Calculated properties

rocksalt NaCl, (001) facet, 11.2-Å-thick slab / r²SCAN / electron affinity 1.09 eV [expt.: NaCl (rock salt, Fm-3m): electron affinity 0.5 eV (single crystal, from lowering of Na work function at Na colloids in NaCl, photoconductivity versus photoemission threshold)]